At the r²SCAN with a full core hole level, an O atom (neighbours Zn at 1.92 Å (which has 4 O), Zn at 2.02 Å (4 O), In at 2.16 Å (5 O), Zn at 2.16 Å (4 O); 2.25 Å from the defect) at an O vacancy (charge 0; the missing O was bonded to 3 In and 1 Zn; nearest metals In at 1.9 Å, Zn at 2.3 Å, In at 2.4 Å, In at 2.5 Å and Zn at 2.8 Å) in amorphous 2:1:3 indium-gallium-zinc oxide (remark: such values missed their lab check; a learned potential made the glass; it may ionize in a larger cell) shows a shift in the O K-edge absorption threshold with respect to the same atom without the defect of -0.16 eV and an O K-edge absorption centroid shift relative to the same atom without the defect of -0.46 eV.

According to LAK with a full core hole on r²SCAN geometries, an O atom (of a hydroxyl; neighbours Ga at 1.97 Å (which has 5 O), Ga at 1.97 Å (5 O); H at 0.974 Å; 0.97 Å from the defect) at interstitial H (charge +1; as a hydroxyl; nearest metals Ga at 2.4 Å, Ga at 2.5 Å, Ga at 2.9 Å, Ga at 2.9 Å and In at 3.4 Å) in amorphous 2:3:1 indium-gallium-zinc oxide (remark: such values missed their lab check; a learned potential made the glass) has a shift in the O K-edge absorption threshold with respect to the same atom without the defect of 1.80 eV and an O K-edge absorption centroid shift relative to the same atom without the defect of 0.81 eV.

At the r²SCAN with half a core hole level, an O atom (of a hydroxyl; neighbours In at 2.15 Å (which has 6 O), In at 2.25 Å (6 O), In at 2.27 Å (6 O); H at 0.992 Å; 0.99 Å from the defect) at interstitial H (charge +1; as a hydroxyl; nearest metals In at 2.6 Å, In at 2.6 Å, In at 2.6 Å, In at 2.7 Å and In at 2.8 Å) in a-In2O3 (remark: such values missed their lab check; a learned potential made the glass) shows a shift in the O K-edge absorption threshold with respect to the same atom without the defect of 2.30 eV and an O K-edge absorption centroid shift relative to the same atom without the defect of 1.67 eV.

According to r²SCAN with half a core hole, an O atom (neighbours Zn at 2.01 Å (which has 4 O), Ga at 2.02 Å (3 O), In at 2.21 Å (5 O), In at 2.21 Å (4 O); 2.51 Å from the defect) at an O vacancy (charge 0; the missing O was bonded to 2 In and 1 Ga; nearest metals Ga at 1.4 Å, In at 1.7 Å, In at 2.3 Å, Ga at 3.3 Å and Zn at 3.8 Å) in low-density a-InGaZnO4 model with ρ = 4.75 g·cm⁻³ (remark: such values missed their lab check; a learned potential made the glass) has a shift in the O K-edge absorption threshold with respect to the same atom without the defect of -0.88 eV and an O K-edge absorption centroid shift relative to the same atom without the defect of -0.49 eV.

According to r²SCAN with a full core hole, an O atom (of a hydroxyl; neighbours In at 2.21 Å (which has 5 O), In at 2.25 Å (6 O), In at 2.45 Å (6 O); H at 0.975 Å; 0.98 Å from the defect) at interstitial H (charge +1; as a hydroxyl; nearest metals In at 2.6 Å, In at 2.6 Å, In at 2.6 Å, In at 2.7 Å and Zn at 2.8 Å) in amorphous InZnO_x (In/Zn = 2/1) (remark: such values missed their lab check; a learned potential made the glass; includes a lasting rearrangement of the glass) has a shift in the O K-edge absorption threshold with respect to the same atom without the defect of 2.00 eV and an O K-edge absorption centroid shift relative to the same atom without the defect of 0.69 eV.

According to r²SCAN with half a core hole, an O atom (neighbours Ga at 1.96 Å (which has 5 O), In at 2.11 Å (6 O), In at 2.19 Å (6 O), In at 2.27 Å (5 O); 2.09 Å from the defect) at an O vacancy (charge 0; the missing O was bonded to 2 In and 2 Ga; nearest metals Ga at 1.3 Å, In at 1.9 Å, In at 2.2 Å, Ga at 2.6 Å and Ga at 3.6 Å) in amorphous InGaO_x (In/Ga = 1/1) (remark: such values missed their lab check; a learned potential made the glass) has a shift in the O K-edge absorption threshold with respect to the same atom without the defect of -0.37 eV and an O K-edge absorption centroid shift relative to the same atom without the defect of -0.18 eV.

At the r²SCAN with a full core hole level, an O atom (neighbours Zn at 1.93 Å (which has 4 O), In at 2.11 Å (6 O), In at 2.15 Å (5 O), In at 2.53 Å (4 O); 3.1 Å from the defect) at an O vacancy (charge 0; the missing O was bonded to 4 In; nearest metals In at 1.8 Å, In at 2.1 Å, In at 2.2 Å, In at 2.8 Å and In at 3.5 Å) in amorphous 4:1:1 indium-gallium-zinc oxide (remark: such values missed their lab check; a learned potential made the glass; includes a lasting rearrangement of the glass) shows a shift in the O K-edge absorption threshold with respect to the same atom without the defect of -0.80 eV and an O K-edge absorption centroid shift relative to the same atom without the defect of -0.14 eV.

According to LAK with a full core hole on r²SCAN geometries, an O atom (neighbours Ga at 1.87 Å (which has 4 O), Ga at 1.87 Å (4 O), Zn at 1.92 Å (4 O); 3.9 Å from the defect) at an O vacancy (charge 0; the missing O was bonded to 3 Ga; nearest metals Ga at 1.4 Å, Ga at 2.2 Å, Ga at 2.8 Å, Zn at 3.3 Å and Ga at 3.3 Å) in amorphous GaZnO_x (Ga/Zn = 2/1) (remark: such values missed their lab check; a learned potential made the glass) has a shift in the O K-edge absorption threshold with respect to the same atom without the defect of 0.44 eV and an O K-edge absorption centroid shift relative to the same atom without the defect of 0.01 eV.

At the r²SCAN with a full core hole level, an O atom (neighbours Ga at 1.85 Å (which has 4 O), Ga at 1.91 Å (4 O), Ga at 1.96 Å (4 O); 2.23 Å from the defect) at an O vacancy (charge +2; the missing O was bonded to 3 Ga; nearest metals Ga at 1.8 Å, Ga at 2.3 Å, Ga at 2.4 Å, Ga at 2.5 Å and In at 3.5 Å) in amorphous InGaO_x (In/Ga = 1/5) (remark: such values missed their lab check; a learned potential made the glass) shows a shift in the O K-edge absorption threshold with respect to the same atom without the defect of 0.24 eV and an O K-edge absorption centroid shift relative to the same atom without the defect of -0.15 eV.

At the r²SCAN with half a core hole level, the O atom (of those within 4 Å) whose 1s level changes most at an O vacancy (charge +2) in amorphous GaZnO_x (Ga/Zn = 1/1) (remark: such values missed their lab check; a learned potential made the glass; most sites include a lasting rearrangement of the glass) shows an averaged shift in the absorption threshold energy of the O K edge relative to the same atom without the defect, 5 sites bonded to 3 Ga of 0.08 eV, a mean change in the oxygen K-edge X-ray absorption onset energy of the same atom on introducing the defect (5 sites coordinated to 3 Ga and 1 Zn) of 0.22 eV, a mean change in the oxygen K-edge X-ray absorption onset energy of the same atom on introducing the defect (7 sites coordinated to 1 Ga and 2 Zn) of -0.50 eV, a ⟨ΔE_centroid⟩ (O K-edge XAS, same atom with defect minus without, mean over 36 sites) of -0.05 eV, an O K-edge XAS center-of-mass shift relative to the same atom with no defect (bottom of the range over 36 sites) of -0.59 eV and an O K-edge absorption centroid shift relative to the same atom without the defect, maximum over 36 sites of 0.62 eV.